Simulation summary

[r2SCAN meta-GGA] amorphous InGaZnO4 of low density (4.75 g/cm³), O atom (bonded to 3 In; 3.45 Å from the defect) at an O vacancy holding one H (charge -1; as H on metal; the missing O was bonded to 2 In, 1 Ga and 1 Zn; nearest metals Ga at 1.7 Å, Zn at 2.6 Å, In at 2.6 Å, In at 3.0 Å and Zn at 3.4 Å) (remark: not checked against measurements; a learned potential made the glass; it may ionize in a larger cell; metals trap two of the electrons, and in HSE06 such forms are almost never as stable as charge +1; includes a lasting rearrangement of the glass; without the cell's charged background, about 0.2 eV higher per unit of positive charge; with the core hole its sign may differ): initial-state O 1s core-level binding energy shift relative to the O average in the defect-free film = -0.34 eV, initial-state O 1s core-level binding energy shift relative to the same atom in the defect-free structure = 0.07 eV